Simulation summary

- Hf<sub>0.5</sub>Zr<sub>0.5</sub>O<sub>2</sub>:(Lu,Ta) in the polar Pca2₁ phase, on 3.12% and 3.12% of cation sites respectively, σ = 0, single SQS configuration, Hf<sub>15</sub>Zr<sub>15</sub>LuTaO<sub>64</sub>: r2SCAN+rVV10 mean Born charge of lutetium 3.92 e, mean Born charge of hafnium 5.25 e, mean Born charge of zirconium 5.33 e, mean Born charge of tantalum 6.25 e, mean Born charge of oxygen -2.64 e
- ZrO<sub>2</sub>:(Lu,Nb) in the polar Pca2₁ phase, on 6.25% and 6.25% of cation sites respectively, σ = 0, single SQS configuration, Zr<sub>28</sub>Lu<sub>2</sub>Nb<sub>2</sub>O<sub>64</sub>: r2SCAN+rVV10 mean Born charge of lutetium 3.94 e, mean Born charge of zirconium 5.39 e, mean Born charge of niobium 6.26 e, mean Born charge of oxygen -2.68 e
- Lu-doped m-HfO<sub>2</sub> (P21/c), 6.25 cat% Lu, with 1.56% compensating O vacancies, σ = 0, single SQS configuration, Hf<sub>30</sub>Lu<sub>2</sub>O<sub>63</sub>: r2SCAN+rVV10 mean Born charge of lutetium 3.78 e, mean Born charge of hafnium 5.11 e, mean Born charge of oxygen -2.55 e